First-principles data

1. the aqueous cleavage of the Si-O bond of SiF3-OSiF3 (a cluster model of SiO2) by water (helped by H3PO4), 3 further explicit waters, etchant at 1 mol/L, associative path: PBE0-D3(BJ)/SMD//B3LYP-D4 (remark: this method missed its lab check) Gibbs energy of the reactant complex relative to the separated reactants (25 °C) 28.8 kJ/mol, Gibbs energy of the first transition state relative to the separated reactants (Si-O forms, 25 °C) 38.1 kJ/mol, Gibbs energy of the first intermediate relative to the separated reactants (adduct, 25 °C) 5.5 kJ/mol, Gibbs energy of the second intermediate relative to the separated reactants (adduct, 25 °C) 3.6 kJ/mol, Gibbs energy of the third transition state relative to the separated reactants (Si-O breaks and H transfer, 25 °C) 15.7 kJ/mol, Gibbs energy of the product complex relative to the separated reactants (25 °C) 8.9 kJ/mol
2. the aqueous cleavage of the Si-N bond of SiF3-NHSi(CH3)3 (a cluster model of SiCN) by OH⁻, 3 further explicit waters, etchant at 1 mol/L, associative path: LC-ωPBE-D3(BJ)/SMD//B3LYP-D4 (remark: this method missed its lab check) Gibbs energy of the reactant complex relative to the separated reactants (25 °C) 35.2 kJ/mol, Gibbs energy of the first transition state relative to the separated reactants (Si-O forms and H transfer, 25 °C) 37.7 kJ/mol, Gibbs energy of the first intermediate relative to the separated reactants (adduct, 25 °C) -59.0 kJ/mol, Gibbs energy of the second transition state relative to the separated reactants (H transfer, 25 °C) -13.9 kJ/mol, Gibbs energy of the second intermediate relative to the separated reactants (adduct, 25 °C) -19.1 kJ/mol, Gibbs energy of the third intermediate relative to the separated reactants (adduct, 25 °C) -38.6 kJ/mol
3. cleavage of the Si–Si bond in the Si cluster model SiH(SiH₃)(OH)-SiH₃ by aqueous NH₂O⁻, 3 extra explicit H2O, [etchant] = 1 M, associative pathway: LC-ωPBE-D3(BJ)/SMD//B3LYP-D4 (remark: this method missed its lab check) Gibbs energy of the reactant complex relative to the separated reactants (25 °C) -13.8 kJ/mol, Gibbs energy of the first transition state relative to the separated reactants (Si-O forms and H transfer, 25 °C) 15.0 kJ/mol, Gibbs energy of the first intermediate relative to the separated reactants (adduct, 25 °C) -8.3 kJ/mol, Gibbs energy of the second transition state relative to the separated reactants (Si-Si breaks, 25 °C) 33.3 kJ/mol, Gibbs energy of the second intermediate relative to the separated reactants (with the bond broken and a new group on the center, 25 °C) 13.7 kJ/mol, Gibbs energy of the third transition state relative to the separated reactants (H transfer, 25 °C) 11.9 kJ/mol
4. breaking of the Si–O bond of Si(OH)₂–O by water, with NH₃ as helper, in aqueous solution, in the Si(OH)₂O(SiH₂O)₄ ring representing SiO₂, 3 extra explicit H2O, [etchant] = 1 M, associative pathway: ωB97M-V/C-PCM//B3LYP-D4 (remark: this method missed its lab check) Gibbs energy of the reactant complex relative to the separated reactants (25 °C) 13.0 kJ/mol, Gibbs energy of the first transition state relative to the separated reactants (Si-O forms and H transfer, 25 °C) 56.7 kJ/mol, Gibbs energy of the intermediate relative to the separated reactants (adduct, 25 °C) 42.2 kJ/mol, Gibbs energy of the second transition state relative to the separated reactants (Si-O breaks, 25 °C) 60.1 kJ/mol, Gibbs energy of the product complex relative to the separated reactants (25 °C) 23.7 kJ/mol
5. Si–N bond cleavage in SiF₃-NHSi(CH₃)₃ (a cluster model of SiCN) by HF in aqueous solution, 3 extra explicit H2O, [etchant] = 1 M, associative pathway: ωB97M-V/SMD//B3LYP-D4 (remark: this method missed its lab check) Gibbs energy of the reactant complex relative to the separated reactants (25 °C) 30.7 kJ/mol, Gibbs energy of the first transition state relative to the separated reactants (Si-F forms and 2 H transfers, 25 °C) 34.6 kJ/mol, Gibbs energy of the first intermediate relative to the separated reactants (adduct, 25 °C) 8.6 kJ/mol, Gibbs energy of the second intermediate relative to the separated reactants (adduct, 25 °C) -27.7 kJ/mol, Gibbs energy of the third transition state relative to the separated reactants (Si-O forms, 25 °C) -16.9 kJ/mol, Gibbs energy of the third intermediate relative to the separated reactants (adduct, 25 °C) -55.3 kJ/mol
6. two-HF aqueous cleavage of the Si-N bond in the SiO_xN_y model cluster Si(OSiH₃)₂(NH₂)-NHSiH₃, associative route in 1 M pre-associated etchant with 3 extra explicit solvent waters: PBE0-D3(BJ)/SMD//B3LYP-D4 (remark: this method missed its lab check) Gibbs energy of the reactant complex relative to the separated reactants (25 °C) -0.4 kJ/mol, Gibbs energy of the first transition state relative to the separated reactants (Si-F forms and H transfer, 25 °C) 15.0 kJ/mol, Gibbs energy of the first intermediate relative to the separated reactants (adduct, 25 °C) -24.5 kJ/mol, Gibbs energy of the second transition state relative to the separated reactants (2 H transfers, 25 °C) -10.8 kJ/mol, Gibbs energy of the second intermediate relative to the separated reactants (adduct, 25 °C) -14.3 kJ/mol, Gibbs energy of the third intermediate relative to the separated reactants (adduct, 25 °C) -63.8 kJ/mol
7. the aqueous cleavage of the Ge-Si bond of GeH(SiH3)2-SiH3 (a cluster model of SiGe) by HF with H3O⁺, 3 further explicit waters, etchant at 1 mol/L, its parts already together, dissociative path: ωB97M-V/SMD//B3LYP-D4 (remark: this method missed its lab check) Gibbs energy of the reactant complex relative to the separated reactants (25 °C) 33.2 kJ/mol, Gibbs energy of the first transition state relative to the separated reactants (Ge-Si breaks and 2 H transfers, 25 °C) 188.2 kJ/mol, Gibbs energy of the intermediate relative to the separated reactants (with the bond broken and nothing in its place, 25 °C) 134.7 kJ/mol, Gibbs energy of the second transition state relative to the separated reactants (Ge-F forms, 25 °C) 142.1 kJ/mol, Gibbs energy of the product complex relative to the separated reactants (25 °C) 23.6 kJ/mol
8. aqueous cleavage of the Si-O bond of Si(OH)3-OPO(OH)2 (a cluster model of phosphosilicate glass) by HF with HCl, associative route in 1 M pre-associated etchant with 3 extra explicit solvent waters: LC-ωPBE-D3(BJ)/SMD//B3LYP-D4 (remark: this method missed its lab check) Gibbs energy of the reactant complex relative to the separated reactants (25 °C) -14.0 kJ/mol, Gibbs energy of the first transition state relative to the separated reactants (Si-F forms and H transfer, 25 °C) 30.7 kJ/mol, Gibbs energy of the intermediate relative to the separated reactants (adduct, 25 °C) -21.4 kJ/mol, Gibbs energy of the second transition state relative to the separated reactants (Si-O breaks, 25 °C) -0.9 kJ/mol, Gibbs energy of the product complex relative to the separated reactants (25 °C) -24.4 kJ/mol
9. the aqueous cleavage of the Si-N bond of Si(OSiH3)3-NHSiH3 (a cluster model of silicon oxynitride) by HF with HCl, 3 further explicit waters, etchant at 1 mol/L, its parts already together, associative path: PBE0-D3(BJ)/SMD//B3LYP-D4 (remark: this method missed its lab check) Gibbs energy of the reactant complex relative to the separated reactants (25 °C) 15.9 kJ/mol, Gibbs energy of the first transition state relative to the separated reactants (Si-F forms and 2 H transfers, 25 °C) 43.6 kJ/mol, Gibbs energy of the intermediate relative to the separated reactants (adduct, 25 °C) 3.7 kJ/mol, Gibbs energy of the second transition state relative to the separated reactants (Si-N breaks, 25 °C) 17.7 kJ/mol, Gibbs energy of the product complex relative to the separated reactants (25 °C) -48.5 kJ/mol
10. neutral hydrolysis of the Mo–N bond of MoO₂(OH)-NHMoO₂OH (a model cluster for the oxidized molybdenum nitride surface) in water, hydrolytic cleavage in neat water with 3 additional explicit waters: ωB97M-V/C-PCM//B3LYP-D4 (remark: this method missed its lab check; includes the metal's uptake of water; the metal may hold too few waters; forms with a further bridge, which can be much lower, were left out) Gibbs energy of the reactant complex relative to the separated reactants (25 °C) -31.4 kJ/mol, Gibbs energy of the transition state relative to the separated reactants (Mo-N breaks, 25 °C) -1.4 kJ/mol, Gibbs energy of the product complex relative to the separated reactants (25 °C) -92.3 kJ/mol
11. HO₂⁻-mediated oxidation of the Si-C linkage of Si(OH)₂F-CH₃ (cluster model of low-k OSG) in water, 3 additional explicit water molecules, 1 M etchant, stepwise oxidation: LC-ωPBE-D3(BJ)/SMD//B3LYP-D4 (remark: this method missed its lab check) Gibbs energy of the reactant complex relative to the separated reactants (25 °C) -14.9 kJ/mol, Gibbs energy of the first transition state relative to the separated reactants (Si-O forms, 25 °C) 23.7 kJ/mol, Gibbs energy of the intermediate relative to the separated reactants (adduct, 25 °C) -1.7 kJ/mol, Gibbs energy of the second transition state relative to the separated reactants (C-O forms, Si-C breaks, O-O breaks and H transfer, 25 °C) 143.1 kJ/mol, Gibbs energy of the product complex relative to the separated reactants (25 °C) -338.0 kJ/mol
12. H₃O⁺-mediated In–O bond hydrolysis in In(OH)₂(H₂O)–OIn(OH)₂(H₂O) (In₂O₃ cluster model) in aqueous solution, 3 extra explicit H2O, [etchant] = 1 M, hydrolysis pathway: ωB97M-V/SMD//B3LYP-D4 (remark: this method missed its lab check; includes the metal's uptake of water; the metal may hold too few waters; forms with a further bridge, which can be much lower, were left out) Gibbs energy of the reactant complex relative to the separated reactants (25 °C) -96.7 kJ/mol, Gibbs energy of the transition state relative to the separated reactants (In-O breaks, 25 °C) -52.9 kJ/mol, Gibbs energy of the product complex relative to the separated reactants (25 °C) -69.4 kJ/mol
13. the aqueous cleavage of the Si-N bond of Si(OH)3-NHSiH3 (a cluster model of silicon nitride) by HF, 4 further explicit waters, etchant at 1 mol/L, associative path: PBE0-D3(BJ)/SMD//B3LYP-D4 (remark: this method missed its lab check) Gibbs energy of the reactant complex relative to the separated reactants (25 °C) 15.9 kJ/mol, Gibbs energy of the first transition state relative to the separated reactants (Si-F forms, 25 °C) 55.2 kJ/mol, Gibbs energy of the intermediate relative to the separated reactants (adduct, 25 °C) -3.5 kJ/mol, Gibbs energy of the second transition state relative to the separated reactants (Si-N breaks, 25 °C) 8.9 kJ/mol, Gibbs energy of the product complex relative to the separated reactants (25 °C) -35.1 kJ/mol
14. Si(OSiH₃)₃-NHSiH₃ + H₂F₃⁻ reaction in water (Si–N cleavage, silicon oxynitride cluster model), 3 extra explicit H2O, [etchant] = 1 M, associative pathway: ωB97M-V/SMD//B3LYP-D4 (remark: this method missed its lab check) Gibbs energy of the reactant complex relative to the separated reactants (25 °C) 25.9 kJ/mol, Gibbs energy of the first transition state relative to the separated reactants (Si-F forms and 2 H transfers, 25 °C) 50.8 kJ/mol, Gibbs energy of the first intermediate relative to the separated reactants (adduct, 25 °C) 31.3 kJ/mol, Gibbs energy of the second transition state relative to the separated reactants (H transfer, 25 °C) 44.7 kJ/mol, Gibbs energy of the second intermediate relative to the separated reactants (adduct, 25 °C) -0.8 kJ/mol, Gibbs energy of the third transition state relative to the separated reactants (Si-N breaks, 25 °C) 12.1 kJ/mol
15. Mo–O bond cleavage in MoO₂(OH)-OMoO₂OH (a cluster model of MoO₃) by HF in aqueous solution, 1 M etchant, no further explicit water, pathway beginning with the metal binding the incoming group: ωB97M-V/SMD//B3LYP-D4 (remark: this method missed its lab check; includes the metal's uptake of water; the metal may hold too few waters; forms with a further bridge, which can be much lower, were left out) Gibbs energy of the reactant complex relative to the separated reactants (25 °C) 13.2 kJ/mol, Gibbs energy of the first transition state relative to the separated reactants (Mo-F forms and H transfer, 25 °C) 41.6 kJ/mol, Gibbs energy of the intermediate relative to the separated reactants (with the bond whole and a new group other than water on the metal, 25 °C) -19.1 kJ/mol, Gibbs energy of the second transition state relative to the separated reactants (Mo-O breaks, 25 °C) 16.8 kJ/mol, Gibbs energy of the product complex relative to the separated reactants (25 °C) 10.6 kJ/mol
16. Si–Si cleavage step in silicon wet etching by aqueous HF₂⁻ with NH₄⁺ (cluster model Si(SiH₃)₃-SiH₃), explicit solvation by 3 extra waters, 1 molar etchant in preassociated form, direct channel, not via an adduct: ωB97M-V/C-PCM//B3LYP-D4 (remark: this method missed its lab check) Gibbs energy of the reactant complex relative to the separated reactants (25 °C) 40.9 kJ/mol, Gibbs energy of the transition state relative to the separated reactants (Si-F forms, Si-Si breaks and H transfer, 25 °C) 143.4 kJ/mol, Gibbs energy of the product complex relative to the separated reactants (25 °C) -25.8 kJ/mol
17. Si-O hydrolysis of SiF₃-OTi(OH)₃ (Ti silicate cluster) aided by H₃PO₄(aq), 3 extra explicit H2O, [etchant] = 1 M, associative pathway: ωB97M-V/SMD//B3LYP-D4 (remark: this method missed its lab check; includes the metal's uptake of water; the metal may hold too few waters; forms with a further bridge, which can be much lower, were left out) Gibbs energy of the reactant complex relative to the separated reactants (25 °C) -9.4 kJ/mol, Gibbs energy of the first transition state relative to the separated reactants (Si-O forms, 25 °C) 21.1 kJ/mol, Gibbs energy of the first intermediate relative to the separated reactants (adduct, 25 °C) 0.1 kJ/mol, Gibbs energy of the second transition state relative to the separated reactants (H transfer, 25 °C) 1.9 kJ/mol, Gibbs energy of the second intermediate relative to the separated reactants (adduct, 25 °C) -12.7 kJ/mol, Gibbs energy of the third transition state relative to the separated reactants (Si-O forms, 25 °C) 17.3 kJ/mol
18. the aqueous oxidation of the Si-H bond of SiH3-H by H2O2 with NH3, 3 further explicit waters, etchant at 1 mol/L, its parts already together, multistep oxidation: r2SCAN-D4/SMD//B3LYP-D4 (remark: this method missed its lab check) Gibbs energy of the reactant complex relative to the separated reactants (25 °C) 25.3 kJ/mol, Gibbs energy of the first transition state relative to the separated reactants (Si-O forms, 25 °C) 53.3 kJ/mol, Gibbs energy of the intermediate relative to the separated reactants (adduct, 25 °C) 48.8 kJ/mol, Gibbs energy of the second transition state relative to the separated reactants (H-O forms, Si-H breaks, O-O breaks and H transfer, 25 °C) 65.0 kJ/mol, Gibbs energy of the product complex relative to the separated reactants (25 °C) -398.5 kJ/mol
19. the aqueous oxidation of the Ge-Ge bond of GeH3-GeH3 (a cluster model of germanium) by H2O2 with NH3, 3 further explicit waters, etchant at 1 mol/L, its parts already together, one-step oxidation: ωB97M-V/C-PCM//B3LYP-D4 (remark: this method missed its lab check) Gibbs energy of the reactant complex relative to the separated reactants (25 °C) 40.2 kJ/mol, Gibbs energy of the transition state relative to the separated reactants (2 Ge-O bonds form, Ge-Ge breaks and O-O breaks, 25 °C) 147.0 kJ/mol, Gibbs energy of the product complex relative to the separated reactants (25 °C) -309.4 kJ/mol
20. Si-Si cleavage reaction between F⁻(aq) and the SiH(SiH₃)₂-SiH₃ cluster model of silicon, 3 extra explicit H2O, [etchant] = 1 M, associative pathway: PBE0-D3(BJ)/SMD//B3LYP-D4 (remark: this method missed its lab check) Gibbs energy of the reactant complex relative to the separated reactants (25 °C) 36.9 kJ/mol, Gibbs energy of the first intermediate relative to the separated reactants (adduct, 25 °C) 62.9 kJ/mol, Gibbs energy of the second intermediate relative to the separated reactants (with the bond broken and a new group on the center, 25 °C) 116.6 kJ/mol, Gibbs energy of the third transition state relative to the separated reactants (Si-O forms and H transfer, 25 °C) 120.0 kJ/mol, Gibbs energy of the product complex relative to the separated reactants (25 °C) 13.7 kJ/mol
21. Hf-O bond breaking in the cluster Hf(OH)₃-OAl(OH)₂(H₂O), modelling doped or mixed HfO₂, by HF₂⁻ in aqueous solution, 3 extra explicit H2O, [etchant] = 1 M, incoming ligand coordinates to the metal first: PBE0-D3(BJ)/SMD//B3LYP-D4 (remark: this method missed its lab check; includes the metal's uptake of water; the metal may hold too few waters; forms with a further bridge, which can be much lower, were left out) Gibbs energy of the reactant complex relative to the separated reactants (25 °C) -66.0 kJ/mol, Gibbs energy of the first transition state relative to the separated reactants (Hf-F forms, 25 °C) -25.1 kJ/mol, Gibbs energy of the second transition state relative to the separated reactants (Hf-F forms, 25 °C) -58.5 kJ/mol
22. the aqueous cleavage of the Sn-N bond of SnF3-NHSn(OH)3 (a cluster model of the oxidised surface of a nitride of Sn) by H3PO4, 3 further explicit waters, etchant at 1 mol/L, a path on which the metal first binds the new group: ωB97M-V/C-PCM//B3LYP-D4 (remark: this method missed its lab check; includes the metal's uptake of water; the metal may hold too few waters; forms with a further bridge, which can be much lower, were left out) Gibbs energy of the reactant complex relative to the separated reactants (25 °C) -173.9 kJ/mol, Gibbs energy of the first transition state relative to the separated reactants (Sn-O forms, 25 °C) -142.8 kJ/mol, Gibbs energy of the intermediate relative to the separated reactants (with the bond whole and a new group other than water on the metal, 25 °C) -198.0 kJ/mol, Gibbs energy of the second transition state relative to the separated reactants (Sn-N breaks, 25 °C) -117.2 kJ/mol, Gibbs energy of the product complex relative to the separated reactants (25 °C) -219.1 kJ/mol
23. the aqueous cleavage of the Si-Si bond of SiF3-SiH2SiH3 (a cluster model of silicon) by OH⁻, 3 further explicit waters, etchant at 1 mol/L, associative path: DLPNO-CCSD(T)/CBS//B3LYP-D4 plus ωB97M-V/SMD solvation (remark: this method missed its lab check) Gibbs energy of the reactant complex relative to the separated reactants (25 °C) 40.0 kJ/mol, Gibbs energy of the first intermediate relative to the separated reactants (adduct, 25 °C) 27.8 kJ/mol, Gibbs energy of the second intermediate relative to the separated reactants (adduct, 25 °C) -64.9 kJ/mol, Gibbs energy of the third transition state relative to the separated reactants (Si-Si breaks, 25 °C) -1.3 kJ/mol, Gibbs energy of the third intermediate relative to the separated reactants (with the bond broken and a new group on the center, 25 °C) -20.3 kJ/mol, Gibbs energy of the fourth transition state relative to the separated reactants (2 H transfers, 25 °C) -15.4 kJ/mol
24. V–O bond cleavage in VO(OH)₂-OVO(OH)₂ (a cluster model of V₂O₅) by F⁻ in aqueous solution, 3 extra explicit H2O, [etchant] = 1 M, incoming ligand coordinates to the metal first: PBE0-D3(BJ)/SMD//B3LYP-D4 (remark: this method missed its lab check; a structure keeps a stray imaginary mode; includes the metal's uptake of water; the metal may hold too few waters; forms with a further bridge, which can be much lower, were left out) Gibbs energy of the reactant complex relative to the separated reactants (25 °C) -13.9 kJ/mol